Calculated properties

r²SCAN with spin–orbit coupling gives free holes in Na2Ba2B10O17(OH)2 [#5] (remark: The holes are so heavy that they may hop rather than move in bands, which the calculation assumes) a Seebeck coefficient at 600 K and a carrier concentration of 1e+18 cm⁻³ of 752 uV/K, a Seebeck coefficient at 600 K and a carrier concentration of 1e+19 cm⁻³ of 554 uV/K, a Seebeck coefficient at 600 K and a carrier concentration of 1e+20 cm⁻³ of 354 uV/K and a Seebeck coefficient at 600 K and a carrier concentration of 1e+21 cm⁻³ of 144 uV/K.

HSE06 with spin–orbit coupling predicts that free holes in TlScSe2 [#166] has a Seebeck coefficient at 600 K and a carrier concentration of 1e+18 cm⁻³ of 422 uV/K, a Seebeck coefficient at 600 K and a carrier concentration of 1e+19 cm⁻³ of 231 uV/K and a Seebeck coefficient at 600 K and a carrier concentration of 1e+20 cm⁻³ of 81 uV/K.